Computed values

C5H5NO3SZn [P21/c] by r²SCAN+rVV10 -> pressure derivative of the band gap -50.9 meV/GPa, calculated dE_g/d ln V 0.64 eV, calculated direct band gap deformation potential ∂E_g,dir/∂ln V 1.10 eV, inverse volume compressibility 12.6 GPa
Na3Ca2AuO6 [C2/m] by r²SCAN -> pressure derivative of the band gap -4.1 meV/GPa, calculated dE_g/d ln V 0.32 eV, calculated direct band gap deformation potential ∂E_g,dir/∂ln V 0.18 eV, inverse volume compressibility 79.2 GPa
Cs2GeF6 [Fm-3m] by r²SCAN -> pressure derivative of the band gap 134 meV/GPa, calculated dE_g/d ln V -2.50 eV, calculated direct band gap deformation potential ∂E_g,dir/∂ln V -2.50 eV, inverse volume compressibility 18.6 GPa
Cs2Se2O5 [Cm] by r²SCAN+rVV10 -> pressure derivative of the band gap -45.2 meV/GPa, calculated dE_g/d ln V 1.03 eV, calculated direct band gap deformation potential ∂E_g,dir/∂ln V -0.28 eV, inverse volume compressibility 22.8 GPa